* platinum selenide PtSe2 (#166): r2SCAN and r2SCAN+rVV10 optical dielectric constant 14.4, ε_ionic 0.68, refr. index 3.80, refractive index anisotropy (Δn) 1.123, R (below Eg) 0.340, electronic dipole polarizability 13.3 Å³ per formula unit
* Hg3CdTe4 (P-43m): r2SCAN+rVV10 Fermi-level DOS including spin-orbit effects 0.00 per eV per atom
* BaSrMgSb2 (Cmc21): r2SCAN and r2SCAN+rVV10 (remark: signs depend on the cell's orientation) electro-optical coefficient r33 1.86 pm/V, electro-optical coefficient r23 -1.72 pm/V, electro-optical coefficient r42 -1.17 pm/V, electro-optical coefficient r13 -0.86 pm/V, electro-optical coefficient r51 0.26 pm/V
* β-WO3 (#60): r2SCAN cohesive energy including spin-orbit coupling 6.33 eV per atom; vs experimental value: WO3 (P21/c): cohesive energy 2439.8 kJ/mol (enthalpy of atomisation at 298.15 K)